First-principles data

| compound | symmetry | case | theory | result |
|---|---|---|---|---|
| SnSr$_4$P | P4/mmm, no. 123 | - | SevenNet-0 (machine-learned potential) | bulk modulus 30 GPa |
| Co$_4$TiGe$_6$ | I$\bar{4}$2m, no. 121 | (100) facet, 9.1 Å film | r²SCAN+rVV10 | work function 4.56 eV |
| Cs2PdI2Br4 | I4/mmm | - | PBEsol+DMFT | largest lasting moment of a d shell in the paramagnet 0.000 μB; largest instantaneous moment of a d shell 0.863 μB |
| Cr$_7$Nb$_6$ | R$\bar{3}$m, no. 166 | - | HSE06 | theoretical band gap 0.00 eV |